{"formula": "Zr2N2Te", "sg": "P63/mmc", "xc": "r2SCAN+rVV10", "mean atomic volume [Å3/atom]": 17}
{"formula": "rhombohedral SrScAlTiO₆", "sg": "R3", "xc": "r2SCAN", "mean atomic volume [Å3/atom]": 11}